Simulation summary

r2SCAN shifted to the HSE06 gap predicts that MoO3 (Pna21) has a direct absorption onset at α = 1 μm⁻¹ of 3.52 eV, a theoretical optical absorption onset relative to Eg of 0.44 eV, a direct absorption onset at α = 10 μm⁻¹ of 3.89 eV, a direct absorption coefficient at 589 nm of 0.00 per μm and a maximum theoretical PV efficiency for a 0.5-micrometer-thick absorber (direct absorption only) of 1.5 %.
r²SCAN predicts that La3Ir7Zn2 (R-3m) has a La 5d orbital occupancy per atom of 2.3, a mean energy of the filled lanthanum 5d states measured from the Fermi level of -3.14 eV, a La 4f orbital occupancy per atom of 0.2, a mean energy of the filled lanthanum 4f states measured from the Fermi level of -2.09 eV, an Ir 5d orbital occupancy per atom of 8.0 and a mean energy of the filled iridium 5d states measured from the Fermi level of -2.82 eV.
r²SCAN predicts that orthorhombic Sc2Al3 (Fdd2) has an energy width ΔE of the hyperbolic window of 0.00 eV and an average interband ε₂ between 800 and 2500 nm of 40.
r2SCAN+SOC predicts that rhombohedral Tl6WO12 (R-3) has a r2SCAN Eg w/ SOC of 0.54 eV.
r²SCAN gives MoNi12Al3 (P4/mmm) a Mo 4d orbital occupancy per atom of 5.3, a mean energy of the filled molybdenum 4d states measured from the Fermi level of -3.90 eV, a Ni 3d orbital occupancy per atom of 8.9, a mean energy of the filled nickel 3d states measured from the Fermi level of -2.17 eV, an Al 3p orbital occupancy per atom of 2.4 and a mean energy of the filled aluminum 3p states measured from the Fermi level of -4.37 eV.
r²SCAN gives trigonal LaMgAu2Ga2 (P-3m1) a V/N of 21 Å^3/atom.
r²SCAN predicts that orthorhombic Zr3CoB7 (Cmcm) has a V/N of 10 Å^3/atom.
r²SCAN gives URu2Zn20 (Fd-3m) a U 6d PDOS at EF (states/eV/U atom) of 0.56, a U 5f PDOS at EF (states/eV/U atom) of 1.67, a Ru 4d PDOS at EF (states/eV/Ru atom) of 0.42 and a Zn 3d PDOS at EF (states/eV/Zn atom) of 0.006.
r2SCAN+SOC gives rhombohedral TlBiCu2Cl6 (R-3) an energy separation of the spin-split valence bands of 0.00 meV, a valence-band spin-splitting coefficient α of 0.00 eV Å, a conduction-band spin splitting Δc of 0.00 meV and a coefficient α of the linear-in-k spin splitting in the conduction band of 0.00 eV Å.
r2SCAN+rVV10 predicts that C20H8F12N2O8Ru2 (P-1) has a slope of Eg versus pressure of -28.4 meV/GPa, a theoretical volume deformation potential of the band gap aV of 0.36 eV, a theoretical rate of change of the minimum vertical gap with the natural logarithm of volume of 0.37 eV and a hydrostatic bulk modulus of 12.8 GPa.
r²SCAN gives rhombohedral HgSiF6 (R-3) an electron effective mass of 0.71 mₑ.
r²SCAN gives orthorhombic HfNb2C3 (Immm) a resistivity–mean free path product along the worst axis of 13.2 ×10⁻¹⁶ Ω m².